{"formula": "calcite-type VBO3", "xc": "r²SCAN+U", "Li insertion capacity [mAh/g]": 230}